Calculated properties

| Formula | Symmetry | Case | Functional | Remark | Result | measured |
|---|---|---|---|---|---|---|
| O5Sc2Ti | Pnma | - | HSE06 | - | calculated minimum direct band gap 4.91 eV | - |
| Al16Gd8La8O47 | Pm | - | r²SCAN | - | enthalpy of formation -3.54 eV/atom | - |
| lead aluminate | Cmcm | - | r²SCAN, of the electrons alone, at long wavelengths | - | birefringence Δn 0.027; n 1.919 | PbAl2O4 (phase not stated): refractive index = 1.85 (at 589 nm, least principal value) |
| CoRuP2 | Pmn21 | (101) surface, no spin | r²SCAN | - | surface formation energy 1.35 J m⁻² | - |
| BiGa2S4 | P4/nnc | (100) surface | r²SCAN | - | ionization energy 6.53 eV | - |
| IrTe2Zr6 | P-62m | - | r²SCAN | - | average volume per atom 21.8 Å³ per atom | - |
| Cu3Sn | P-3m1 | - | r²SCAN+rVV10 | - | enthalpy of formation 0.10 eV/atom | Cu3Sn (phase not stated): formation enthalpy = -8 kcal/mol |
| wurtz-stannite CdGeLi2O4 | - | - | HSEsol | - | calculated band gap 4.21 eV | - |
| BiCuLa12Mg5O36Pt5 | P-1 | - | r²SCAN | - | average volume per atom 12.7 Å³ per atom | - |
| Ga8Mg7PbS8Se12 | P3m1 | - | HSE06+D3 | - | calculated band-gap energy (incl. SOC) 0.78 eV; D_calc 4.54 g/cc; energy relative to competing phases 42 meV atom⁻¹ | - |
| strontium pyroniobate | Pnma | no spin | r²SCAN | - | calculated band gap 3.09 eV | Sr2Nb2O7 ((110) layered perovskite, Cmc21): band gap = 4.1 eV |
| Ge2NTi2 | P6_3/mmc | - | r²SCAN | - | enthalpy of formation -0.94 eV/atom | - |
| Al3Th | Pm-3m | - | r²SCAN | - | enthalpy of formation -0.30 eV/atom | Al3Th (P63/mmc): formation enthalpy = -26.7 kcal/mol (298 K) |
| Zn2Sc3In5Sn2O18 | P3 | - | r²SCAN | - | D_calc 6.30 g/cc; energy relative to competing phases 45 meV atom⁻¹; E_coh per atom 5.11 eV/atom | - |
| cadmium tin nitride | Pna2_1 | - | r²SCAN | - | total magnetic moment per atom 0.00 Bohr magnetons per atom | - |
| CuN3Si2 | Cmc2_1 | - | r²SCAN+rVV10 | - | D_calc 4.56 g/cc; energy relative to competing phases 126 meV atom⁻¹; E_coh per atom 5.61 eV/atom | - |
| CNTa2 | I4_1/amd | - | r²SCAN | - | D_calc 14.76 g/cc; energy relative to competing phases 160 meV atom⁻¹; E_coh per atom 7.94 eV/atom; DOS at E_F 0.40 per eV per atom | - |
| PdPtSe2 | P4_2/m | - | r²SCAN | - | enthalpy of formation -0.38 eV/atom | - |
| Hg8Mg2S9Se | P-4m2 | - | r²SCAN+rVV10 | - | calculated minimum direct band gap 0.07 eV | - |
| fergusonite yttrium niobate | C2/c | neutral point defect V_O | LDA | - | net moment change per monovacancy (ΔM_vac) 0.00 Bohr magnetons | - |
| Bi2O4Pb | P2 | - | optB86b-vdW | - | enthalpy of formation -1.25 eV/atom | - |
| Tl3InO6 | Ia-3 | - | r²SCAN | - | K_0 137 GPa | - |
| BiF5 | Cmc21 | (010) surface | HSE06, as a correction to r²SCAN+rVV10 | the crystal distorts in a learned potential | HSE06 depth of the valence band maximum below the vacuum level 11.78 eV; electron affinity χ of the lowest-energy surface calculated with HSE06 8.68 eV | - |
| Pd2Pt3Sr | P6/mmm | - | r²SCAN | - | shear elastic modulus 71 GPa; modulus of elasticity in tension 184 GPa | - |